Computed values

the orthorhombic Na2LiAgP2O7(001) surface [C222_1] was studied in HSE06, as a correction to r2SCAN+rVV10, where its HSE06 ionisation potential (IP) equals 6.63 eV and its HSE06 electron affinity equals 1.83 eV.